Calculated properties

transition-state theory on rev-vdW-DF2//r²SCAN+rVV10 gives the reaction H* + H* → H2(g) (recombinative desorption) at neighbouring atoms of two dimers in one row (Si-H and Sn-H) on H-covered Si(001)-2×1 (2.36 nm² cell) (remark: r2SCAN+rVV10 missed its lab check on barriers) a decadic logarithm of the kinetic constant for passing over the barrier, k in s⁻¹, at 400 °C of 3.6, a decadic logarithm of the kinetic constant for passing over the barrier, k in s⁻¹, at 600 °C of 5.9, a decadic logarithm of the kinetic constant for passing over the barrier, k in s⁻¹, at 800 °C of 7.4 and a decadic logarithm of the kinetic constant for passing over the barrier, k in s⁻¹, at 1000 °C of 8.4.